Calculated properties

formula & space group & method & Rashba spin-orbit coupling parameter at the top of the valence band in HSE06 [eV Å] & overall weight of one spin axis in the CB-edge spin texture with the HSE06 hybrid functional [%] & direct–fundamental bandgap difference ΔE$_{g}$ in HSE06 with SOC [eV] & overall weight of one spin axis in the VB-edge spin texture with the HSE06 hybrid functional [%] & valley splitting energy at the top of the valence band with the HSE06 hybrid functional [meV] \\
\hline
orthorhombic BiCdCaBaAs & Cmc2$_{1}$, no. 36 & HSE06 with spin-orbit coupling & 0.80 & 96 & 0.01 & 57 & 0.000 \\
CsBiF4 & Cmc21 & HSE06 with spin-orbit coupling & 0.11 & 100 & 0.01 & 100 & 0.000 \\
orthorhombic Hg$_{2}$AgTe$_{2}$I & Imm2, no. 44 & HSE06 with spin-orbit coupling & 0.49 & 56 & 0.00 & 92 & 0.000 \\
trigonal MgSb$_{2}$Po$_{2}$I$_{4}$ & P3m1, no. 156 & HSE06 with spin-orbit coupling & 3.78 & 50 & 0.01 & 50 & 0.000 \\